MnBi2Se2Te2 (R3m) (+1% biaxial strain in the (0001) plane) was studied in rev-vdW-DF2, where its perpendicular strain ε_⊥ along the (0001) normal equals -1.079 %.

Ga1 In2 O6 Sc1 (R3, #146) (biaxially strained by +1.5% in the (0001) plane) was studied in PBEsol, where its perpendicular strain ε_⊥ along the (0001) normal equals -1.449 %.

Hf2 Mo1 N4 Zr1 (P3m1, #156) (biaxially strained by +1% in the (0001) plane) was studied in PBEsol, where its perpendicular strain ε_⊥ along the (0001) normal equals -0.742 %.

Within PBE+D3(BJ), Mo1 S2 Se2 Ta1 (P-6m2, #187) (biaxially strained by +1.2% in the (0001) plane) is found to have a perpendicular strain ε_⊥ along the (0001) normal of -0.358 %.

Within PBEsol, Ba4 Nb2 O9 (P6_3/m, #176) (biaxially strained by +0.8% in the (0001) plane) is found to have a perpendicular strain ε_⊥ along the (0001) normal of -0.857 %.

C2 Si1 Ti1 (P3m1, #156) (biaxially strained by +1.6% in the (0001) plane) was studied in PBEsol, where its perpendicular strain ε_⊥ along the (0001) normal equals -1.370 %.

Within PBEsol, Al1 O3 Sc1 (R3c, #161) (biaxially strained by +1.6% in the (0001) plane) is found to have a perpendicular strain ε_⊥ along the (0001) normal of -1.218 %.

Mo1 Si1 Sn1 (P3_212, #153) (biaxially strained by -2% in the (0001) plane) was studied in PBEsol, where its perpendicular strain ε_⊥ along the (0001) normal equals 1.333 %.

Al4 Ga1 P5 (R3m, #160) (biaxially strained by +3% in the (0001) plane) was studied in PBEsol, where its perpendicular strain ε_⊥ along the (0001) normal equals -1.541 %.

Bi2 Ge2 Te5 (R3m, #160) (biaxially strained by +0.5% in the (0001) plane) was studied in rev-vdW-DF2, where its perpendicular strain ε_⊥ along the (0001) normal equals -0.424 %.

Within PBE, Ge2 Pb1 Se3 (P-3m1, #164) (biaxially strained by +0.8% in the (0001) plane) is found to have a perpendicular strain ε_⊥ along the (0001) normal of -0.675 %.

2H-SnS2 (P-3m1, #164) (biaxially strained by +0.5% in the (0001) plane) was studied in PBE+D3(BJ), where its perpendicular strain ε_⊥ along the (0001) normal equals -0.477 %.